Relaxed structures from a DFT study of O on C's site at the Si core of the basal 90° Shockley partial in SiC (P63mc)

They can include metastable forms and reference structures, such as a clean host or a free molecule. Learned potentials proposed many of the starting structures, and made any amorphous part.

The defect in the dipole's cell (C447OSi448), relaxed in r2SCAN:
896
Lattice="19.5304 -20.1947 -1.4829 17.7455 20.1947 1.5496 0 0 12.3107" pbc="T T T"
C 7.01 -2.979 -0.084
Si 5.332 -2.253 -0.104
C 19.105 -17.967 -0.04
Si 20.903 -17.343 -0.04
C 15.69 -15.422 -0.018
C 20.986 -15.449 -0.015
Si 17.464 -14.8 -0.013
Si 22.779 -14.825 -0.009
C 17.5 -12.907 0.01
C 22.818 -12.92 0.016
Si 15.736 -12.275 0.012
Si 21.044 -12.285 0.016
Si 26.393 -12.311 0.037
C 10.426 -10.415 0.027
C 15.736 -10.396 0.032
C 21.054 -10.39 0.035
C 26.397 -10.394 0.036
Si 13.962 -9.779 0.034
Si 19.274 -9.76 0.038
Si 24.619 -9.746 0.039
C 8.645 -7.951 0.009
C 29.968 -7.819 0.034
Si 10.417 -7.357 0.04
C 31.809 -5.308 0.012
Si 6.931 -4.853 -0.031
Si 28.177 -4.57 0.025
C 33.733 -2.8 -0.019
C 28.168 -2.596 -0.006
Si 31.965 -2.141 -0.033
C 13.94 -7.901 0.053
C 19.251 -7.864 0.059
C 24.615 -7.829 0.057
Si 15.695 -7.26 0.061
Si 21.023 -7.231 0.063
Si 26.397 -7.174 0.055
C 10.41 -5.508 0.064
C 15.643 -5.377 0.087
C 20.968 -5.34 0.087
C 26.382 -5.253 0.073
Si 12.137 -4.82 0.087
Si 17.391 -4.73 0.092
Si 22.737 -4.693 0.092
C 12.082 -2.935 0.136
C 17.276 -2.838 0.118
C 22.62 -2.8 0.125
Si 15.48 -2.222 0.129
Si 20.793 -2.189 0.121
Si 26.224 -2.073 0.129
C 20.577 -0.306 0.143
Si 18.77 0.319 0.135
Si 10.319 -2.408 0.158
C 15.254 -0.337 0.159
Si 13.427 0.276 0.202
Si 24.048 0.37 0.198
C 25.842 -0.218 0.301
C 9.896 -0.574 0.454
C 8.309 -0.558 1.1
C 29.62 -0.188 1.298
C 4.436 -2.875 1.447
Si 7.888 -2.391 1.442
Si 2.713 -2.211 1.448
C 2.932 -0.316 1.407
Si 4.76 0.294 1.361
Si 31.411 0.392 1.419
C 4.94 2.186 1.426
Si 6.78 2.77 1.435
Si 18.246 -17.33 1.502
C 23.66 -15.469 1.526
C 18.33 -15.439 1.523
Si 14.833 -14.774 1.525
Si 20.112 -14.81 1.527
C 14.857 -12.892 1.548
Si 7.763 -7.35 1.542
C 7.776 -5.494 1.523
Si 30.92 -4.644 1.546
C 30.997 -2.747 1.518
Si 34.669 -2.179 1.517
Si 29.207 -2.043 1.492
C 34.88 -0.286 1.482
Si 36.684 0.337 1.494
C 31.587 2.279 1.494
Si 33.361 2.885 1.507
Si 28.166 3.023 1.524
C 6.823 4.679 1.49
C 28.178 4.871 1.541
Si 29.948 5.453 1.538
C 8.642 7.222 1.548
C 12.189 9.782 1.509
Si 10.419 10.443 1.518
Si 15.767 10.414 1.545
C 15.793 12.317 1.515
C 21.093 12.284 1.54
Si 17.577 12.936 1.527
Si 22.866 12.887 1.54
Si 12.236 12.983 1.508
C 17.641 14.829 1.502
C 22.905 14.764 1.513
Si 14.093 15.5 1.487
Si 19.432 15.454 1.5
C 19.554 17.352 1.467
Si 17.81 18 1.465
C 20.153 -12.912 1.55
C 25.492 -12.943 1.57
Si 13.091 -12.271 1.551
Si 18.384 -12.282 1.552
Si 23.716 -12.293 1.561
C 13.087 -10.405 1.569
C 18.389 -10.394 1.573
C 23.728 -10.388 1.576
Si 11.311 -9.806 1.568
Si 16.614 -9.765 1.575
Si 21.944 -9.754 1.579
Si 27.286 -9.743 1.578
C 11.3 -7.945 1.579
C 16.588 -7.876 1.596
C 21.928 -7.85 1.599
C 27.292 -7.814 1.589
Si 13.052 -7.299 1.594
Si 18.352 -7.244 1.602
Si 23.707 -7.209 1.601
Si 29.073 -7.163 1.572
C 13.017 -5.425 1.622
C 18.294 -5.357 1.626
C 23.665 -5.31 1.624
C 29.09 -5.227 1.564
Si 9.539 -4.917 1.604
Si 14.751 -4.754 1.631
Si 20.053 -4.715 1.631
Si 25.445 -4.644 1.625
C 10.511 2.086 1.649
C 26.431 2.391 1.64
Si 17.702 2.834 1.65
C 12.239 4.673 1.607
C 17.615 4.724 1.625
C 22.92 4.761 1.618
Si 8.63 5.29 1.558
Si 14.02 5.334 1.617
Si 19.379 5.365 1.618
Si 24.662 5.432 1.601
C 13.99 7.241 1.602
C 19.335 7.258 1.596
C 24.639 7.302 1.584
C 29.953 7.322 1.559
Si 12.203 7.869 1.564
Si 17.554 7.881 1.596
Si 22.863 7.895 1.59
Si 28.178 7.923 1.565
C 17.538 9.773 1.574
C 22.844 9.767 1.576
Si 21.071 10.397 1.577
Si 26.394 10.381 1.572
C 9.556 -3.087 1.668
C 14.65 -2.862 1.665
C 19.933 -2.823 1.657
C 25.351 -2.744 1.665
Si 12.867 -2.262 1.684
Si 18.124 -2.205 1.659
Si 23.486 -2.157 1.668
C 17.919 -0.32 1.675
C 23.219 -0.279 1.723
Si 16.106 0.306 1.689
Si 21.419 0.337 1.686
C 15.938 2.201 1.661
C 21.25 2.228 1.653
Si 12.305 2.77 1.65
Si 22.987 2.877 1.651
C 12.577 -0.378 1.768
Si 10.705 0.186 1.893
Si 26.623 0.546 1.884
Si 7.493 0.208 2.746
Si 28.832 0.553 2.803
C 5.62 -0.359 2.872
C 19.105 -17.967 3.038
Si 20.903 -17.343 3.038
Si 6.931 -4.852 3.047
C 7.009 -2.979 2.994
Si 5.331 -2.253 2.973
Si 31.966 -2.142 3.046
C 32.237 -0.256 2.971
Si 2.074 0.323 2.954
Si 34.036 0.354 3.016
C 7.688 2.107 2.966
C 2.243 2.215 2.977
C 34.206 2.243 3.043
C 29.009 2.398 3.041
Si 4.058 2.828 2.973
Si 30.768 2.947 3.041
Si 5.933 5.335 3.03
C 14.85 9.778 3.044
Si 13.08 10.422 3.036
C 13.118 12.34 3.049
Si 14.908 12.977 3.036
C 20.285 14.808 3.045
C 14.968 14.865 3.028
Si 22.066 15.422 3.042
Si 16.776 15.475 3.035
C 16.895 17.371 3.009
C 15.69 -15.422 3.06
C 20.986 -15.449 3.062
Si 17.464 -14.8 3.065
Si 22.779 -14.825 3.069
C 17.5 -12.907 3.087
C 22.817 -12.92 3.094
Si 15.737 -12.275 3.09
Si 21.044 -12.285 3.094
Si 26.393 -12.311 3.116
C 10.426 -10.415 3.104
C 15.736 -10.396 3.11
C 21.054 -10.39 3.113
C 26.402 -10.393 3.119
Si 13.962 -9.779 3.111
Si 19.273 -9.76 3.116
Si 24.622 -9.746 3.12
C 8.645 -7.951 3.086
C 13.94 -7.9 3.13
C 19.251 -7.864 3.137
C 24.616 -7.829 3.136
C 29.965 -7.814 3.108
Si 10.417 -7.357 3.118
Si 15.695 -7.26 3.139
Si 21.023 -7.231 3.141
Si 26.399 -7.175 3.135
C 10.41 -5.508 3.141
C 31.806 -5.292 3.085
Si 28.179 -4.57 3.104
C 33.736 -2.802 3.064
C 28.169 -2.596 3.072
Si 9.547 2.695 3.139
C 9.533 4.63 3.117
C 25.545 4.833 3.139
C 30.812 4.82 3.07
Si 11.326 5.303 3.135
Si 27.299 5.468 3.092
C 11.322 7.227 3.112
C 16.667 7.253 3.138
C 21.987 7.27 3.131
C 27.292 7.328 3.102
Si 9.535 7.872 3.088
Si 14.888 7.89 3.133
Si 20.207 7.886 3.134
Si 25.516 7.914 3.117
C 9.525 9.794 3.058
C 20.17 9.77 3.123
C 25.506 9.774 3.111
Si 18.381 10.407 3.131
Si 23.731 10.386 3.108
C 18.446 12.302 3.072
C 23.735 12.26 3.084
Si 20.225 12.917 3.072
C 15.643 -5.377 3.165
C 20.968 -5.34 3.164
C 26.383 -5.253 3.151
Si 12.137 -4.82 3.164
Si 17.391 -4.73 3.17
Si 22.737 -4.693 3.17
C 12.082 -2.935 3.213
C 17.276 -2.838 3.196
C 22.62 -2.8 3.202
Si 10.319 -2.407 3.236
Si 15.48 -2.222 3.206
Si 20.793 -2.19 3.199
Si 26.225 -2.073 3.207
C 15.254 -0.337 3.235
C 20.577 -0.307 3.22
Si 18.771 0.317 3.211
C 13.247 2.171 3.203
C 18.608 2.207 3.188
C 23.867 2.26 3.195
Si 15.02 2.819 3.195
Si 20.357 2.85 3.187
Si 25.57 2.972 3.177
C 14.935 4.717 3.166
C 20.274 4.738 3.161
Si 16.711 5.353 3.159
Si 22.028 5.383 3.153
Si 13.428 0.277 3.28
Si 24.047 0.37 3.275
C 25.841 -0.218 3.379
C 9.897 -0.573 3.532
C 8.309 -0.558 4.178
C 29.621 -0.189 4.376
Si 4.76 0.294 4.439
C 4.435 -2.875 4.525
Si 7.888 -2.391 4.52
Si 2.712 -2.212 4.526
C 2.932 -0.317 4.485
Si 31.411 0.391 4.497
C 4.94 2.185 4.503
Si 6.78 2.77 4.513
C 19.555 17.354 4.544
Si 17.811 18 4.543
C 18.008 19.895 4.516
Si 18.246 -17.33 4.579
C 23.66 -15.469 4.604
C 18.33 -15.439 4.6
Si 14.833 -14.775 4.603
Si 20.112 -14.811 4.605
C 14.856 -12.892 4.625
C 20.153 -12.912 4.628
C 25.492 -12.943 4.647
Si 13.09 -12.271 4.628
Si 18.384 -12.282 4.63
Si 23.716 -12.293 4.639
C 13.086 -10.405 4.646
Si 11.311 -9.806 4.645
Si 7.763 -7.35 4.619
C 7.776 -5.495 4.6
C 29.092 -5.229 4.644
Si 30.923 -4.648 4.63
C 30.998 -2.749 4.599
Si 34.67 -2.179 4.597
Si 29.208 -2.045 4.571
C 34.881 -0.287 4.56
Si 36.685 0.336 4.573
C 31.587 2.279 4.572
Si 33.361 2.885 4.585
Si 28.166 3.023 4.602
C 6.824 4.679 4.568
C 28.178 4.871 4.619
Si 8.631 5.291 4.636
Si 29.948 5.453 4.615
C 8.642 7.223 4.626
C 29.953 7.322 4.636
Si 28.178 7.923 4.642
C 12.172 9.788 4.563
C 22.845 9.767 4.648
Si 10.416 10.448 4.592
Si 21.073 10.396 4.645
Si 26.394 10.381 4.648
Si 15.574 10.518 4.603
C 21.093 12.283 4.616
C 15.793 12.386 4.57
Si 22.865 12.887 4.616
Si 12.225 13.008 4.576
Si 17.579 12.951 4.596
C 17.646 14.84 4.58
C 22.904 14.764 4.59
Si 14.097 15.496 4.571
Si 19.434 15.459 4.577
C 18.389 -10.394 4.65
C 23.728 -10.388 4.654
Si 16.613 -9.765 4.653
Si 21.944 -9.754 4.656
Si 27.299 -9.743 4.661
C 11.3 -7.945 4.657
C 16.588 -7.876 4.674
C 21.929 -7.85 4.676
C 27.298 -7.815 4.669
Si 13.052 -7.299 4.672
Si 18.352 -7.244 4.679
Si 23.708 -7.209 4.679
Si 29.08 -7.164 4.652
C 13.017 -5.425 4.699
C 18.294 -5.357 4.703
C 23.665 -5.31 4.702
Si 9.539 -4.918 4.681
Si 14.751 -4.754 4.708
Si 20.053 -4.715 4.709
Si 25.445 -4.644 4.703
C 9.556 -3.087 4.745
C 14.65 -2.862 4.742
C 19.934 -2.823 4.735
C 25.351 -2.744 4.743
Si 18.125 -2.205 4.736
Si 23.486 -2.157 4.746
C 10.514 2.089 4.727
C 15.939 2.195 4.735
C 21.25 2.227 4.729
C 26.43 2.391 4.718
Si 12.309 2.772 4.729
Si 17.705 2.824 4.722
Si 22.987 2.877 4.727
C 12.247 4.682 4.686
C 17.62 4.706 4.694
C 22.92 4.761 4.694
Si 14.031 5.341 4.704
Si 19.375 5.366 4.695
Si 24.662 5.432 4.677
C 14.025 7.289 4.719
C 19.322 7.265 4.675
C 24.639 7.302 4.66
Si 12.211 7.885 4.652
Si 17.53 7.888 4.681
Si 22.864 7.895 4.664
C 17.425 9.789 4.687
Si 12.867 -2.262 4.761
C 12.577 -0.379 4.844
C 17.92 -0.321 4.752
C 23.219 -0.279 4.8
Si 16.106 0.303 4.765
Si 21.419 0.336 4.763
Si 10.706 0.186 4.971
Si 26.623 0.546 4.961
Si 7.493 0.208 5.824
Si 28.833 0.552 5.88
C 5.62 -0.359 5.95
C 32.238 -0.258 6.049
Si 2.074 0.323 6.032
C 7.687 2.106 6.043
Si 4.058 2.828 6.05
Si 13.178 10.529 5.966
C 19.105 -17.968 6.116
Si 20.903 -17.344 6.116
C 15.69 -15.422 6.137
C 20.986 -15.45 6.14
Si 17.464 -14.8 6.143
Si 22.779 -14.825 6.146
Si 6.931 -4.853 6.124
C 7.01 -2.979 6.072
C 33.735 -2.805 6.142
Si 5.332 -2.253 6.051
Si 31.967 -2.144 6.126
Si 34.037 0.353 6.094
C 2.243 2.215 6.055
C 34.206 2.243 6.121
C 29.008 2.398 6.118
Si 30.767 2.947 6.119
C 30.812 4.819 6.148
Si 5.933 5.335 6.107
C 9.548 9.794 6.141
C 18.447 12.298 6.141
C 13.098 12.409 6.118
Si 20.226 12.917 6.147
Si 14.906 12.956 6.118
C 20.285 14.807 6.121
C 14.977 14.853 6.121
Si 22.066 15.422 6.12
Si 16.777 15.472 6.115
C 16.896 17.369 6.089
C 17.5 -12.907 6.165
C 22.817 -12.92 6.172
Si 15.736 -12.275 6.167
Si 21.044 -12.286 6.171
Si 26.394 -12.312 6.192
C 10.426 -10.415 6.181
C 15.735 -10.396 6.187
C 21.053 -10.39 6.191
C 26.406 -10.394 6.194
Si 13.962 -9.779 6.189
Si 19.273 -9.76 6.193
Si 24.624 -9.746 6.197
C 8.644 -7.951 6.164
C 13.94 -7.9 6.208
C 19.25 -7.864 6.215
C 24.618 -7.829 6.214
C 29.977 -7.819 6.189
Si 10.417 -7.357 6.195
Si 15.695 -7.26 6.216
Si 21.023 -7.231 6.219
Si 26.401 -7.175 6.212
C 10.409 -5.508 6.219
C 15.643 -5.377 6.242
C 20.968 -5.34 6.242
C 26.384 -5.254 6.229
C 31.81 -5.298 6.176
Si 12.137 -4.82 6.242
Si 17.391 -4.73 6.247
Si 22.737 -4.693 6.248
Si 28.179 -4.571 6.182
C 28.169 -2.597 6.15
Si 9.546 2.694 6.216
C 9.533 4.629 6.194
C 14.943 4.699 6.245
C 20.276 4.734 6.236
C 25.544 4.833 6.216
Si 11.325 5.299 6.213
Si 16.737 5.307 6.239
Si 22.03 5.381 6.229
Si 27.299 5.468 6.169
C 11.32 7.224 6.185
C 16.718 7.181 6.23
C 21.991 7.267 6.206
C 27.292 7.328 6.179
Si 9.539 7.871 6.164
Si 20.214 7.882 6.207
Si 25.517 7.913 6.194
C 20.186 9.766 6.184
C 25.506 9.774 6.187
Si 18.406 10.403 6.182
Si 23.731 10.386 6.182
C 23.735 12.259 6.16
C 12.082 -2.935 6.29
C 17.276 -2.838 6.273
C 22.62 -2.8 6.28
Si 10.319 -2.408 6.313
Si 15.48 -2.223 6.284
Si 20.793 -2.19 6.276
Si 26.225 -2.073 6.285
C 15.255 -0.339 6.313
C 20.577 -0.307 6.298
Si 18.771 0.316 6.29
C 13.246 2.165 6.281
C 18.607 2.207 6.268
C 23.867 2.26 6.272
Si 15.021 2.806 6.27
Si 20.358 2.847 6.263
Si 25.569 2.972 6.255
Si 14.952 7.714 6.314
Si 13.427 0.273 6.357
Si 24.047 0.37 6.353
C 25.842 -0.218 6.456
C 9.897 -0.575 6.607
O 15.169 9.335 6.668
C 8.309 -0.558 7.255
C 29.621 -0.19 7.454
Si 4.76 0.293 7.517
C 4.436 -2.876 7.602
Si 7.889 -2.391 7.597
Si 2.712 -2.214 7.603
Si 29.207 -2.045 7.649
C 2.931 -0.318 7.562
C 34.881 -0.288 7.638
Si 31.412 0.39 7.575
C 4.94 2.185 7.581
C 31.587 2.278 7.65
Si 6.78 2.769 7.59
C 6.824 4.678 7.645
C 12.306 9.796 7.613
C 19.551 17.346 7.622
Si 17.81 17.998 7.621
C 18.008 19.894 7.594
Si 18.246 -17.33 7.657
C 23.66 -15.47 7.681
C 18.33 -15.439 7.678
Si 14.833 -14.774 7.68
Si 20.112 -14.811 7.682
C 14.856 -12.892 7.703
C 20.153 -12.912 7.706
C 25.492 -12.943 7.724
Si 13.09 -12.27 7.706
Si 18.384 -12.282 7.708
Si 23.716 -12.294 7.715
C 13.086 -10.405 7.724
C 18.389 -10.394 7.728
C 23.728 -10.388 7.73
Si 11.31 -9.806 7.723
Si 16.613 -9.765 7.73
Si 21.944 -9.754 7.733
Si 27.309 -9.744 7.728
C 11.299 -7.945 7.734
C 27.3 -7.816 7.745
Si 7.763 -7.351 7.696
Si 13.052 -7.299 7.749
Si 29.082 -7.169 7.729
C 7.777 -5.495 7.678
C 29.093 -5.232 7.721
Si 30.922 -4.649 7.709
C 30.996 -2.75 7.678
Si 34.67 -2.182 7.673
Si 36.685 0.336 7.65
Si 33.361 2.885 7.662
Si 28.166 3.023 7.679
C 28.178 4.871 7.696
Si 8.63 5.291 7.712
Si 29.948 5.453 7.693
C 8.642 7.223 7.701
C 24.641 7.301 7.737
C 29.953 7.322 7.714
Si 12.232 7.873 7.707
Si 22.867 7.893 7.741
Si 28.178 7.923 7.719
C 22.85 9.766 7.723
Si 10.483 10.444 7.654
Si 21.081 10.395 7.719
Si 26.393 10.381 7.725
C 15.78 12.23 7.65
C 21.093 12.282 7.692
Si 17.574 12.911 7.674
Si 22.866 12.886 7.693
Si 12.233 12.997 7.667
C 17.634 14.811 7.657
C 22.905 14.763 7.667
Si 19.429 15.446 7.655
Si 14.098 15.493 7.651
C 16.587 -7.876 7.752
C 21.929 -7.851 7.754
Si 18.352 -7.244 7.757
Si 23.708 -7.209 7.756
C 13.017 -5.425 7.777
C 18.294 -5.357 7.781
C 23.665 -5.31 7.779
Si 9.54 -4.918 7.759
Si 14.751 -4.755 7.786
Si 20.053 -4.716 7.786
Si 25.445 -4.644 7.78
C 9.556 -3.087 7.823
C 14.65 -2.862 7.82
C 19.934 -2.823 7.812
C 25.351 -2.744 7.821
Si 12.866 -2.263 7.839
Si 18.125 -2.206 7.814
Si 23.486 -2.157 7.824
C 17.921 -0.321 7.831
Si 16.107 0.301 7.843
Si 21.419 0.336 7.841
C 10.508 2.079 7.804
C 15.941 2.192 7.815
C 21.25 2.227 7.808
C 26.43 2.391 7.795
Si 12.3 2.757 7.806
Si 17.707 2.82 7.809
Si 22.987 2.876 7.805
C 12.233 4.654 7.763
C 17.627 4.703 7.788
C 22.921 4.76 7.772
Si 14.016 5.287 7.791
Si 19.389 5.353 7.777
Si 24.663 5.431 7.755
C 13.989 7.17 7.791
C 19.357 7.243 7.759
Si 17.587 7.853 7.763
C 17.604 9.75 7.764
Si 15.853 10.32 7.839
C 12.576 -0.381 7.922
C 23.219 -0.279 7.878
Si 10.703 0.182 8.049
Si 26.623 0.546 8.038
Si 7.492 0.208 8.902
C 5.62 -0.359 9.028
Si 28.833 0.552 8.958
C 7.01 -2.979 9.149
Si 5.332 -2.253 9.128
C 32.239 -0.259 9.127
Si 2.074 0.322 9.109
C 7.686 2.106 9.121
C 2.243 2.214 9.132
Si 4.058 2.828 9.128
C 19.105 -17.968 9.193
Si 20.903 -17.344 9.193
C 15.69 -15.422 9.215
C 20.986 -15.45 9.217
Si 17.464 -14.8 9.22
Si 22.779 -14.825 9.224
C 17.5 -12.906 9.243
C 22.818 -12.92 9.249
Si 15.736 -12.275 9.245
Si 21.044 -12.286 9.248
C 8.644 -7.951 9.242
C 31.811 -5.313 9.247
Si 6.932 -4.852 9.202
C 33.736 -2.812 9.214
C 28.168 -2.597 9.227
Si 31.968 -2.146 9.201
Si 34.037 0.353 9.171
C 34.206 2.243 9.198
C 29.008 2.398 9.196
Si 30.767 2.947 9.196
C 30.812 4.82 9.226
Si 5.933 5.334 9.184
Si 27.3 5.468 9.247
Si 9.543 7.871 9.236
C 9.567 9.793 9.203
Si 13.124 10.418 9.206
C 13.124 12.33 9.203
C 18.454 12.295 9.227
C 23.735 12.259 9.238
Si 14.914 12.924 9.201
Si 20.231 12.918 9.226
C 14.978 14.828 9.184
C 20.286 14.806 9.2
Si 22.067 15.422 9.197
Si 16.776 15.461 9.19
C 16.894 17.361 9.164
Si 26.395 -12.312 9.268
C 10.425 -10.415 9.26
C 15.735 -10.396 9.265
C 21.053 -10.39 9.268
C 26.408 -10.394 9.266
Si 13.961 -9.779 9.267
Si 19.273 -9.76 9.271
Si 24.625 -9.746 9.27
C 13.939 -7.9 9.286
C 19.25 -7.864 9.292
C 24.617 -7.83 9.29
C 29.974 -7.822 9.269
Si 10.417 -7.357 9.273
Si 15.695 -7.26 9.294
Si 21.023 -7.231 9.296
Si 26.4 -7.176 9.288
C 10.409 -5.508 9.297
C 15.643 -5.377 9.32
C 20.968 -5.34 9.32
C 26.383 -5.254 9.306
Si 12.137 -4.82 9.32
Si 17.391 -4.73 9.325
Si 22.737 -4.693 9.325
Si 28.178 -4.572 9.259
Si 9.546 2.693 9.294
Si 20.36 2.845 9.345
Si 25.569 2.971 9.333
C 9.531 4.629 9.271
C 14.941 4.688 9.327
C 20.281 4.73 9.32
C 25.545 4.833 9.295
Si 11.325 5.298 9.286
Si 16.714 5.337 9.316
Si 22.034 5.378 9.31
C 11.323 7.228 9.252
C 16.678 7.238 9.298
C 22.002 7.264 9.288
C 27.293 7.328 9.257
Si 14.889 7.847 9.31
Si 20.23 7.878 9.292
Si 25.518 7.913 9.272
C 14.893 9.754 9.312
C 20.225 9.763 9.275
C 25.507 9.773 9.265
Si 18.468 10.399 9.283
Si 23.733 10.386 9.26
C 12.082 -2.936 9.368
C 17.276 -2.838 9.351
C 22.62 -2.8 9.358
Si 10.319 -2.409 9.391
Si 15.48 -2.223 9.362
Si 20.793 -2.19 9.354
Si 26.224 -2.073 9.362
C 15.255 -0.339 9.392
C 20.577 -0.307 9.376
Si 13.426 0.273 9.436
Si 18.771 0.315 9.369
Si 24.047 0.37 9.431
C 13.245 2.163 9.359
C 18.609 2.205 9.35
C 23.867 2.26 9.35
Si 15.023 2.802 9.352
C 25.842 -0.218 9.534
C 9.896 -0.575 9.687
C 8.309 -0.558 10.333
C 29.621 -0.19 10.531
C 2.932 -0.317 10.64
Si 4.76 0.294 10.594
Si 18.246 -17.33 10.734
C 4.436 -2.875 10.68
Si 7.888 -2.391 10.675
Si 2.712 -2.212 10.681
Si 34.669 -2.181 10.748
Si 29.208 -2.046 10.725
C 34.88 -0.288 10.714
Si 36.684 0.336 10.727
Si 31.411 0.391 10.652
C 4.94 2.185 10.659
C 31.587 2.279 10.727
Si 6.779 2.769 10.668
Si 33.361 2.885 10.74
C 6.823 4.678 10.722
C 12.213 9.779 10.75
Si 12.241 12.977 10.743
C 17.642 14.824 10.736
C 22.905 14.764 10.745
Si 14.099 15.482 10.722
Si 19.433 15.452 10.733
C 19.553 17.349 10.7
Si 17.81 17.996 10.698
C 18.007 19.893 10.671
C 23.66 -15.469 10.759
C 18.33 -15.439 10.756
Si 14.833 -14.774 10.758
Si 20.112 -14.811 10.76
C 14.856 -12.892 10.78
C 20.153 -12.912 10.783
C 25.493 -12.943 10.801
Si 13.09 -12.271 10.784
Si 18.384 -12.282 10.785
Si 23.716 -12.293 10.793
C 13.086 -10.405 10.802
C 18.389 -10.394 10.806
C 23.728 -10.388 10.806
Si 11.31 -9.806 10.801
Si 16.613 -9.765 10.808
Si 21.944 -9.754 10.81
Si 27.292 -9.744 10.811
C 11.299 -7.945 10.812
C 16.588 -7.876 10.829
C 21.929 -7.851 10.831
C 27.295 -7.816 10.823
Si 7.763 -7.35 10.775
Si 13.052 -7.299 10.827
Si 18.352 -7.244 10.835
Si 23.707 -7.209 10.834
Si 29.078 -7.166 10.806
C 7.777 -5.495 10.756
C 29.091 -5.231 10.797
Si 9.54 -4.918 10.837
Si 30.922 -4.654 10.782
C 30.998 -2.753 10.752
Si 28.166 3.024 10.757
C 12.238 4.669 10.839
C 28.178 4.871 10.774
Si 8.63 5.29 10.789
Si 24.664 5.431 10.834
Si 29.948 5.453 10.77
C 8.643 7.223 10.776
C 13.992 7.226 10.84
C 19.343 7.253 10.831
C 24.644 7.301 10.817
C 29.953 7.322 10.792
Si 12.208 7.865 10.796
Si 17.563 7.875 10.833
Si 22.871 7.893 10.823
Si 28.178 7.923 10.797
C 17.558 9.767 10.815
C 22.859 9.765 10.808
Si 10.437 10.44 10.753
Si 15.783 10.405 10.818
Si 21.096 10.396 10.807
Si 26.392 10.38 10.804
C 15.799 12.307 10.753
C 21.096 12.283 10.772
Si 17.582 12.931 10.761
Si 22.868 12.887 10.772
C 13.017 -5.425 10.855
C 18.294 -5.357 10.859
C 23.665 -5.31 10.856
Si 14.751 -4.754 10.864
Si 20.053 -4.716 10.864
Si 25.444 -4.644 10.857
C 9.556 -3.087 10.901
C 14.65 -2.862 10.898
C 19.934 -2.823 10.89
C 25.35 -2.744 10.898
Si 12.866 -2.263 10.918
Si 18.125 -2.206 10.892
Si 23.486 -2.157 10.901
C 17.921 -0.322 10.909
Si 16.107 0.302 10.923
Si 21.419 0.336 10.92
C 10.51 2.084 10.882
C 15.941 2.193 10.895
C 21.251 2.226 10.887
C 26.43 2.392 10.873
Si 12.304 2.766 10.883
Si 17.703 2.83 10.884
Si 22.988 2.875 10.884
C 17.618 4.719 10.86
C 22.923 4.759 10.852
Si 14.022 5.321 10.854
Si 19.382 5.36 10.853
C 12.576 -0.38 11.001
C 23.22 -0.279 10.956
Si 10.704 0.184 11.126
Si 26.623 0.546 11.116
Si 7.492 0.208 11.979
Si 28.833 0.552 12.035
C 5.62 -0.359 12.105
C 32.237 -0.255 12.204
Si 2.074 0.323 12.187
Si 34.036 0.353 12.248
C 7.686 2.106 12.199
C 2.243 2.215 12.21
Si 4.058 2.828 12.205
C 16.895 17.366 12.242
C 34.206 2.243 12.276
C 29.008 2.398 12.273
Si 30.767 2.947 12.274
C 9.53 4.628 12.349
C 30.812 4.82 12.303
Si 5.934 5.335 12.262
Si 27.3 5.468 12.325
C 11.312 7.221 12.337
C 27.293 7.328 12.336
Si 9.533 7.869 12.317
C 9.535 9.792 12.291
C 14.878 9.772 12.332
C 20.206 9.766 12.347
C 25.507 9.774 12.347
Si 13.102 10.419 12.293
Si 18.439 10.404 12.348
Si 23.733 10.386 12.344
C 13.124 12.333 12.284
C 18.454 12.3 12.306
C 23.735 12.259 12.318
Si 20.23 12.919 12.306
Si 14.916 12.951 12.285
C 14.973 14.846 12.267
C 20.286 14.808 12.278
Si 22.068 15.423 12.275
Si 16.776 15.468 12.268
C 13.246 2.169 12.436
C 18.607 2.211 12.426
C 23.867 2.26 12.429
Si 9.545 2.693 12.371
Si 15.021 2.814 12.427
Si 20.358 2.849 12.421
Si 25.57 2.971 12.411
C 14.937 4.705 12.398
C 20.276 4.735 12.396
C 25.545 4.833 12.373
Si 11.322 5.297 12.366
Si 16.711 5.35 12.392
Si 22.031 5.381 12.387
C 16.671 7.249 12.371
C 21.995 7.267 12.364
Si 14.884 7.872 12.369
Si 20.219 7.882 12.366
Si 25.518 7.913 12.352
C 18.008 19.895 13.748
